First-principles data

Mg2BeTe3 in Cc, monoclinic by HSE06 hybrid DFT → formation energy -0.83 eV atom⁻¹
NbAl in Cmmm, orthorhombic by PET-OMAD-S (machine-learned potential) → formation energy -0.27 eV atom⁻¹
Ni4PdPt3 in I4/mmm, tetragonal by PET-OMat-S (machine-learned potential) → formation energy -0.07 eV atom⁻¹
CoRhF6 in R-3, rhombohedral by BLYP (remark: doubtful: it includes the strain energy of another functional's geometry) → formation energy -1.82 eV atom⁻¹
CaZn2GaSi in I4mm, tetragonal by TM → formation energy -0.36 eV atom⁻¹
CsKScInCl6 in R3 by optB88-vdW → formation energy -2.15 eV atom⁻¹
Ba2SeS2 in Cmc2_1, orthorhombic by r2SCAN meta-GGA → formation energy -1.87 eV atom⁻¹
BeMgSn2Sb4 in I-42m, tetragonal by HSE06 hybrid DFT → formation energy -0.12 eV atom⁻¹
ZrBiSe in Immm by optB88-vdW → formation energy -0.79 eV atom⁻¹
LaAg3Al2 in P6/mmm, hexagonal by PET-OMat-S (machine-learned potential) → formation energy -0.29 eV atom⁻¹
HfCr2SiC4 in P3m1, trigonal by AM05 → formation energy 0.24 eV atom⁻¹
ordered CdSe0.25Te0.75 in Cmmm, orthorhombic by PET-OMat-S (machine-learned potential) → formation energy -0.32 eV atom⁻¹